Simulation summary

Q: What does GGA-PBEsol give for C solute at the Σ5(310)[001] STGB in fcc Cu (one solute per 0.81 nm² of boundary area) (remark: the same calculation in r2SCAN missed its lab check)?
A: The minimum segregation energy over all sites, relative to an interstitial site in bulk Cu (negative if bound) is -0.95 eV.

Q: What does r2SCAN meta-GGA give for B at the coincidence interface of Cu(111) with bcc Ta(110) (0.78 nm² of interface per solute atom, supercell with 14:10 surface cells, rotation angle 10.2°, in-plane strains in Ta of 3.1% and -2.7%) (remark: not checked against measurements; an idealized interface, with no sites tried inside the Ta)?
A: The minimum segregation energy over all sites, relative to an interstitial site in bulk Cu (negative if bound) is -1.88 eV.

Task: estimate the r2SCAN meta-GGA result for nitrogen at the coincidence-lattice interface between the (111) face of Cu and the (0001) face of Ru (0.72 nm² of interface per solute atom, supercell with 13:12 surface cells, rotation angle 16.1°, in-plane strains in Ru of -2.7% and -2.7%) (remark: not checked against measurements; an idealized interface, with no sites tried inside the Ru).
Answer: minimum segregation energy over all sites, relative to an interstitial site in bulk Cu (negative if bound) -1.72 eV

Q: What does r2SCAN+rVV10 give for C-doped Cu(111)/bilayer graphene coincidence interface (most stable interstitial site, one solute atom per 0.66 nm², matched at 12:13 surface cells, rotated by 16.1°, graphene strained by -1.5% and -1.5%) (remark: not checked against measurements; an idealized interface, with no sites tried inside the graphene)?
A: The E_seg relative to an interstitial site in bulk Cu (negative if bound) is -0.25 eV.

Q: What does GGA-PBEsol give for O segregant at the Ti-terminated Cu(111)/TiN(111) coincidence interface (area per solute 0.66 nm², supercell with 4:3 surface cells, rotation angle 30°, in-plane strains in TiN of -2.4% and -2.4%) (remark: not checked against measurements; an idealized interface, with no sites tried inside the TiN)?
A: The minimum segregation energy over all sites, relative to an interstitial site in bulk Cu (negative if bound) is -3.05 eV.

Task: estimate the RPBE result for N at the coincidence interface of Cu(111) with β-Si3N4(0001) (one solute atom per 0.50 nm², matched at 9:1 surface cells, rotated by 0°, Si3N4 strained by -0.3% and -0.3%) (remark: not checked against measurements; an idealized interface, with no sites tried inside the Si3N4).
Answer: minimum segregation energy over all sites, relative to an interstitial site in bulk Cu (negative if bound) -1.77 eV

Q: What does r2SCAN meta-GGA give for C at the coincidence interface of Cu(111) with O-terminated α-quartz SiO2(0001) (substituting on the most open Cu site, one solute atom per 0.66 nm², matched at 4:1 surface cells, rotated by 0°, SiO2 strained by 2.8% and 2.8%) (remark: not checked against measurements; an idealized interface, with no sites tried inside the SiO2; an atom of the other material was displaced)?
A: The E_seg relative to an interstitial site in bulk Cu (negative if bound) is -0.64 eV.

Q: What does GGA-PBEsol give for O segregant at the Al-terminated Cu(111)/α-Al₂O₃(0001) coincidence interface (area per solute 0.72 nm², supercell with 13:4 surface cells, rotation angle 13.9°, in-plane strains in Al₂O₃ of -4.2% and -4.2%) (remark: not checked against measurements; an idealized interface, with no sites tried inside the Al2O3; the cell's two interfaces act on each other across the thin layer)?
A: The minimum segregation energy over all sites, relative to an interstitial site in bulk Cu (negative if bound) is -2.58 eV.

Task: estimate the r2SCAN meta-GGA result for H at the coincidence interface of Cu(111) with Si-terminated 3C-SiC(111) (one solute atom per 0.72 nm², matched at 13:9 surface cells, rotated by 13.9°, SiC strained by -1.4% and -1.4%) (remark: not checked against measurements; an idealized interface, with no sites tried inside the SiC).
Answer: minimum segregation energy over all sites, relative to an interstitial site in bulk Cu (negative if bound) -0.15 eV

Task: estimate the r2SCAN meta-GGA result for interfacial H in the Cu(111)/N-TaN(0001) coincidence interface (N-terminated TaN, WC structure type) (preferred interstitial site, one solute in every 0.66 nm², 4:3 surface cells coincident, 30° twist, TaN lattice strained by -0.6% and -0.6%) (remark: not checked against measurements; an idealized interface, with no sites tried inside the TaN).
Answer: E_seg relative to an interstitial site in bulk Cu (negative if bound) 0.06 eV

Task: estimate the r2SCAN meta-GGA result for O at the coincidence interface of Cu(111) with N-terminated wurtzite AlN(000-1) (one solute atom per 0.72 nm², matched at 13:9 surface cells, rotated by 13.9°, AlN strained by -2.2% and -2.2%) (remark: not checked against measurements; an idealized interface, with no sites tried inside the AlN; a lower, rearranged form isn't counted).
Answer: minimum segregation energy over all sites, relative to an interstitial site in bulk Cu (negative if bound) -0.96 eV

Q: What does RPBE give for carbon at the coincidence-lattice interface between the (111) face of Cu and the (0001) face of Ti (0.66 nm² of interface per solute atom, supercell with 4:3 surface cells, rotation angle 30°, in-plane strains in Ti of -0.6% and -0.6%) (remark: not checked against measurements; an idealized interface, with no sites tried inside the Ti; a lower, rearranged form isn't counted)?
A: The minimum segregation energy over all sites, relative to an interstitial site in bulk Cu (negative if bound) is -2.13 eV.